DFT results

We ran LAK on r2SCAN geometries on β-Ga2O3 (C2/m) with V on 1.67% of the Ga sites (6.3×10²⁰ cm⁻³) (periodic array of neutral dopants, site beside 6 O, at the undoped r2SCAN lattice, no spin-orbit coupling) (remark: not checked against measurements) and found that its net magnetisation per impurity atom is 2 Bohr magnetons, its V magnetic moment is 1.85 Bohr magnetons and its spin magnetic moment on the atoms coordinating V is -0.02 Bohr magnetons. When V-doped 3C-SiC (F-43m) with 3.12% of the C sites substituted (1.5×10²¹ cm⁻³) (ordered doping, neutral 3m-symmetry centers, lattice parameters constrained to undoped r2SCAN values, excluding spin-orbit coupling) is calculated with HSE06 on r2SCAN geometries (remark: not checked against measurements), the net magnetisation per impurity atom is 3 Bohr magnetons, the V magnetic moment is 1.77 Bohr magnetons and the spin magnetic moment on the atoms coordinating V is 0.04 Bohr magnetons. We ran r2SCAN on Mn-doped 3C-SiC (F-43m) with 3.12% of the Si sites substituted (1.5×10²¹ cm⁻³) (periodic charge-neutral doping, pristine r2SCAN lattice constants, SOC not included) (remark: not checked against measurements) and found that its net magnetisation per impurity atom is 3 Bohr magnetons, its Mn magnetic moment is 2.96 Bohr magnetons and its spin magnetic moment on the atoms coordinating Mn is -0.25 Bohr magnetons. When 2H-WSe2 (P63/mmc) with Re on 2% of the W sites (3.2×10²⁰ cm⁻³) (bulk layered crystal, periodic array of neutral dopants, at the undoped r2SCAN+rVV10 lattice, site symmetry mm2, no spin-orbit coupling) is calculated with r2SCAN on r2SCAN+rVV10 geometries (remark: not checked against measurements; another form is close in energy, and other methods may prefer it), the net magnetisation per impurity atom is 0.99 Bohr magnetons, the Re magnetic moment is 0.44 Bohr magnetons and the spin magnetic moment on the atoms coordinating Re is 0.07 Bohr magnetons. We ran LAK on r2SCAN geometries on ZnO (space group P63mc) with 2.08% Ce occupancy of the Zn sites (8.8×10²⁰ Ce atoms per cm³) (supercell with periodic neutral dopants, lattice constants from r2SCAN for the undoped host, m site, no spin-orbit) (remark: not checked against measurements; another form is close in energy, and other methods may prefer it; the relaxation didn't fully converge) and found that its net magnetisation per impurity atom is 1 Bohr magnetons, its Ce magnetic moment is 0.97 Bohr magnetons and its spin magnetic moment on the atoms coordinating Ce is -0.04 Bohr magnetons. When Ge (Fd-3m) doped with 0.781 at.% substitutional Se (3.4×10²⁰ cm⁻³) (neutral dopants arranged periodically, fixed undoped r2SCAN cell, without spin-orbit interaction, Ec evaluated at L) is calculated with LAK on r2SCAN geometries (remark: not checked against measurements; its carriers are neither clearly free nor bound), the net magnetisation per impurity atom is 0.11 Bohr magnetons, the Se magnetic moment is 0.00 Bohr magnetons and the spin magnetic moment on the atoms coordinating Se is 0.05 Bohr magnetons. When cubic BN (F-43m) with Ge at 1.56% of the N positions and a dopant density of 1.3 × 10²¹ /cm³ (ordered doping, neutral 3m-symmetry centers, lattice parameters constrained to undoped r2SCAN values, excluding spin-orbit coupling) is calculated with LAK on r2SCAN geometries (remark: not checked against measurements; another form is close in energy, and other methods may prefer it), the net magnetisation per impurity atom is 1 Bohr magnetons, the Ge magnetic moment is 0.33 Bohr magnetons and the spin magnetic moment on the atoms coordinating Ge is 0.27 Bohr magnetons. We ran r2SCAN on cubic BN (F-43m) with Cd at 3.12% of the B positions and a dopant density of 2.7 × 10²¹ /cm³ (periodic charge-neutral doping, pristine r2SCAN lattice constants, SOC not included) (remark: not checked against measurements) and found that its net magnetisation per impurity atom is 1 Bohr magnetons, its Cd magnetic moment is 0.14 Bohr magnetons and its spin magnetic moment on the atoms coordinating Cd is 0.46 Bohr magnetons. We ran HSE06 on r2SCAN geometries on 4H-SiC (P63mc) with In on 1.56% of the Si sites (7.6×10²⁰ cm⁻³) (periodic array of neutral dopants, site beside 4 C (hexagonal), at the undoped r2SCAN lattice, site symmetry 3m, no spin-orbit coupling) (remark: not checked against measurements; another form is close in energy, and other methods may prefer it; its carriers are neither clearly free nor bound) and found that its net magnetisation per impurity atom is 1 Bohr magnetons, its In magnetic moment is 0.06 Bohr magnetons and its spin magnetic moment on the atoms coordinating In is 0.26 Bohr magnetons. When AlN (P63mc) with Ge on 1.39% of the Al sites (6.7×10²⁰ cm⁻³) (periodic array of neutral dopants, at the undoped r2SCAN lattice, no spin-orbit coupling) is calculated with LAK on r2SCAN geometries (remark: not checked against measurements), the net magnetisation per impurity atom is 1 Bohr magnetons, the Ge magnetic moment is 0.29 Bohr magnetons and the spin magnetic moment on the atoms coordinating Ge is 0.45 Bohr magnetons. When N-doped Si3Ge (P-4m2, 1.56% of Ge sites substituted, 1.9×10²⁰ cm⁻³) (ordered-alloy crystal, periodically repeated neutral dopant, fixed undoped r2SCAN cell, mirror-only (m) site, no spin–orbit coupling) is calculated with TASK on r2SCAN geometries (remark: not checked against measurements; another form is close in energy, and other methods may prefer it), the net magnetisation per impurity atom is 1 Bohr magnetons, the N magnetic moment is 0.05 Bohr magnetons and the spin magnetic moment on the atoms coordinating N is 0.28 Bohr magnetons.